Computed values

Si(111), with one H on each top Si atom, then modified (added HF: 2.6 per nm²), recoil ejection of SiF3 from the surface, kick along the outward normal to the group SiF3 as a whole, which has 1 Si-Si bond to the surface and whose Si lies 0.65 Å below the highest atom, 1.15 nm² cell at 0 K, one trajectory after a recoil of 5.535 eV by r2SCAN molecular dynamics → largest displacement in the slab (as the SiF3 comes clear) 2.00 Å
rearranged form of α-cristobalite SiO2(101) with NH2, recoil ejection of NH2 from the surface, single 6.516 eV recoil event, entire NH2 fragment knocked perpendicularly away from the surface, initially held by 1 N–Si bond with its N atom 0.89 Å lower than the highest atom, lateral cell area 1.63 nm², 0 K by r2SCAN molecular dynamics → largest displacement in the slab (as the NH2 comes clear) 0.55 Å
β-Si3N4(0001) with 6.0 F and 6.0 NH per nm², recoil ejection of NH from the surface, T = 0 K, supercell area 1.50 nm², one trajectory following a 12.06 eV outward normal recoil of the whole NH species, with its N atom 1.32 Å deeper than the topmost atom and 2 N–Si bonds to the surface by r2SCAN molecular dynamics → largest displacement in the slab (as the NH comes clear) 0.36 Å